| formula | symmetry | case | functional | work function [eV] |
|---|---|---|---|---|
| Ti5KSe8(40-1) slab | C2/m | outermost layer half a plane of Se, subsurface Se and Se | r2SCAN | 4.50 |
| La21Mn8C12Bi7(100) slab | Fm-3m | outermost layer La5Bi5, subsurface 2 C | r2SCAN | 3.19 |
| SnRhTm(11-20) slab | P-62m | outermost layer 2 Sn, subsurface 3 Rh | r2SCAN | 4.19 |
| EuGe2(111) slab | Cmmm | outermost layer Ge, subsurface Eu | r2SCAN | 3.86 |
| YNi6Si6 | P-4b2 | (001) surface, ending in half a plane of Y over 2 Si | r2SCAN | 3.91 |
| IrSc2O6(110) slab | P42/mnm | outermost layer O, subsurface 2 O | r2SCAN | 6.48 |
| B2 AgMg(100) slab | Pm-3m | outermost layer Mg, subsurface Ag | r2SCAN | 3.29 |
| Ru19La5P12(11-20) slab | P-62m | outermost layer 2 P, subsurface 2 P and 2 Ru | r2SCAN | 4.79 |